DFT results

| Crystal | Case | Functional | Remark | Activation energy relative to the separately adsorbed reactants [eV] |
|---|---|---|---|---|
| surface reaction RhCl(CO)2* + Al* ⟶ Rh(CO)2* + AlCl* on the Rh(100) slab | - | optB88-vdW//rev-vdW-DF2 | the same calculation in rev-vdW-DF2 missed its lab check | 0.15 |
| the reaction CCCH2CH2C(O)O* + O* → CCCH2CHC(O)O* + OH* on Ir(100) | - | optB88-vdW//rev-vdW-DF2 | the same calculation in rev-vdW-DF2 missed its lab check; the barrier may be too low, as DFT didn't follow the whole path | 1.35 |
| reaction Hf(CH3)2Cp2* + H* → Hf(CH3)Cp2* + CH4* on Si-terminated HfSi(210) (axes b < c < a) | - | optB88-vdW//rev-vdW-DF2 | the same calculation in rev-vdW-DF2 missed its lab check; the saddle is only one stage's, and another may be higher; DFT didn't follow the whole path | 1.58 |
| the reaction H2O* + Br* → HBr* + OH* on Si-terminated Mo5Si3(110) | - | r²SCAN+rVV10//rev-vdW-DF2 | the same calculation in rev-vdW-DF2 missed its lab check; the path's real top is probably higher; only an estimate, as no saddle converged | 1.06 |
| surface step MoOCl4* + Si* → MoOCl3* + SiCl* on the Si-terminated Mo3Si(110) surface carrying 8.9 preadsorbed Si per nm² | surface cell area 1.35 nm² | RPBE//rev-vdW-DF2 | an adsorbed state may be short-lived; it may split as it lands; only an estimate, as no saddle converged; the top lies below the separated reactants or products | -0.36 |
| reaction Cu(CH3CH(CH2)CH3)* + H* → Cu* + CH3CH(CH3)CH3* on Al/Cu-terminated η2-CuAl(001) (axes b < c < a) | - | r²SCAN+rVV10//rev-vdW-DF2 | the same calculation in rev-vdW-DF2 missed its lab check; a lower minimum lies just before the saddle | 1.09 |
| reaction Al(CH3)3Cl* + ZrCl3* → Al(CH3)2Cl* + Zr(CH3)Cl3* on D0₂₃-structured ZrAl3(110) with Al termination | - | RPBE//rev-vdW-DF2 | the path's real top is probably higher; only an estimate, as no saddle converged | 0.21 |
| the reaction Ti(N(CH3)2)2Cl2* + H* → Ti(N(CH3)2)2Cl* + HCl* on Si-terminated C54-TiSi2(111) precovered with 13.9 H per nm² | 1.36 nm² cell | optB88-vdW//rev-vdW-DF2 | the same calculation in rev-vdW-DF2 missed its lab check on clean surfaces' barriers; the surface itself rearranges; the barrier may be too high, as the path starts above the reactants' lowest state; the layer rearranges into a higher form than its reference, and a lower one may exist; may include a further rebuilding of the surface | 2.34 |
| Ru(acac)3* + H* → Ru(acac)2* + Hacac* step on ruthenium (10-11) | Hacac: acetylacetone (enol), acac: acetylacetonate | optB88-vdW//rev-vdW-DF2 | the same calculation in rev-vdW-DF2 missed its lab check; close to its periodic image, so may depend on the cell's size; the saddle is only one stage's, and another may be higher; the barrier may be far too high, as the path may not begin at the reactant's lowest pose; DFT didn't follow the whole path | 1.42 |
| surface step Si3H8* + F* → SiH3SiH2SiH2* + HF* on the Si-terminated (112) surface of tetragonal MoSi2 with 14.5 pre-adsorbed F per nm² | surface cell area 1.24 nm² | r²SCAN+rVV10//rev-vdW-DF2 | the same calculation in rev-vdW-DF2 missed its lab check on clean surfaces' barriers; the surface itself rearranges; the layer rearranges into a lower form than its reference; the layer has a lower arrangement that the search missed; the barrier may be far too high, as the path may not begin at the reactant's lowest pose; the layer rearranges into a higher form than its reference, and a lower one may exist; may include a further rebuilding of the surface | 3.66 |
| Hf(NH)Br2* + H* → Hf(NH)Br* + HBr* step on the (100) surface of HfN with mixed Hf/N termination | - | optB88-vdW//rev-vdW-DF2 | the same calculation in rev-vdW-DF2 missed its lab check; freeing the products takes more than this barrier; the path's real top is probably higher; only an estimate, as no saddle converged; a reactant or product has no intact minimum | 2.77 |
| reaction of adsorbed Al(CH3)3Cl with adsorbed WO2Cl to form adsorbed Al(CH3)2Cl and WO2(CH3)Cl on W(110) | - | optB88-vdW//rev-vdW-DF2 | the same calculation in rev-vdW-DF2 missed its lab check; a bond is so stretched that an adsorbate may be little more than its pieces; only an estimate, as no saddle converged | 1.07 |
| reaction Mo((CH3)3CN)2Cl2* + Al* → Mo((CH3)3CN)2Cl* + AlCl* on Mo(110) precovered with 14.3 Al per nm² | surface cell area 1.75 nm² | r²SCAN+rVV10//rev-vdW-DF2 | the same calculation in rev-vdW-DF2 missed its lab check on clean surfaces' barriers; an adsorbed state may be short-lived; it may split as it lands | 0.60 |
| the reaction NiCl2* + BH2* → NiCl* + BH2Cl* on Ni(111) | - | r²SCAN+rVV10//rev-vdW-DF2 | the same calculation in rev-vdW-DF2 missed its lab check; only an estimate, as no saddle converged | 0.44 |
| reaction H2* + Cl* → HCl* + H* on Si-terminated TaSi2(10-12) precovered with 9.2 Cl per nm² | surface cell area 1.53 nm² | r²SCAN+rVV10//rev-vdW-DF2 | the same calculation in rev-vdW-DF2 missed its lab check on clean surfaces' barriers; the surface itself rearranges; the layer rearranges into a lower form than its reference; the layer rearranges into a higher form than its reference, and a lower one may exist; an adsorbed state may be short-lived; the layer has a lower arrangement that the search missed; may include a further rebuilding of the surface; the layer is metastable | 1.18 |
| reaction of adsorbed NH with adsorbed O to give adsorbed OH and adsorbed N on the Al-terminated (10-11) surface of Ni2Al3 | - | optB88-vdW//rev-vdW-DF2 | the same calculation in rev-vdW-DF2 missed its lab check; a much lower path may exist | 1.87 |